Computed values

crystal; case; functional; remark; result
methylated amorphous SiO2 (a model of SiOCH), with 2.8 Si-CH3 and 1.4 OH per nm²; "reaction C8H18O3P* + H* → OctPO3H2 at a full inhibitor layer of octylphosphonic acid (bound by OctPO3H2 + OH* → PC8H18O3* + H2O; 0.7 per nm²), 1.45 nm² cell"; r2SCAN+rVV10; "crowded by its periodic images; one patch of a glass that a learned potential made; the saddle may be that of another motion; the slab may have a lower form"; "Bader charge of the reacting Si atom at the transition state 3.34 e; Bader charge of the reacting H atom at the transition state 0.62 e"
β-Si₃N₄(0001) with NH₂ and NH coverages of 6.0 and 6.0 nm⁻²; "etch step (*N)2(*NH)SiF + HF(g) + H2O(g) → (*N)2SiF2···*NH2 + H2O(g) (HF adding across the Si-N back bond (to *NH), with H2O as the proton's relay; biaxially strained by +4%), 1.62 nm² supercell"; r2SCAN+rVV10; "the saddle covers only part of the step; charges from the smooth valence density"; "Bader charge of the reacting Si atom at the transition state 3.12 e; Bader charge of the reacting N atom at the transition state -1.89 e; Bader charge of the reacting F atom at the transition state -0.82 e; Bader charge of the reacting O atom at the transition state -1.28 e"